Calculations on Ca2Ni in R-3m with GGA-PBE yield an atomic volume of 30 Å3/atom.

Calculations on Ca2BeN2 in I4/mmm with r2SCAN+rVV10 yield an atomic volume of 14 Å3/atom.

With GGA-PBE, we obtain for IrPS in P213 an atomic volume of 15 Å3/atom.

With r2SCAN+rVV10, we obtain for NaEu₂BiO₆ in R3 an atomic volume of 14 Å3/atom.

With r2SCAN meta-GGA, we obtain for Li14Si3O13 in C2 an atomic volume of 9 Å3/atom.

Calculations on Cs₂TlAlH₆ in Fm3̄m with r2SCAN meta-GGA yield an atomic volume of 17 Å3/atom.

Calculations on tripotassium hexahydridoaluminate in I4/mmm with r2SCAN meta-GGA yield an atomic volume of 15 Å3/atom.

Calculations on Ba2Eu2Hf3O10 in I4/mmm with GGA-PBE yield an atomic volume of 15 Å3/atom.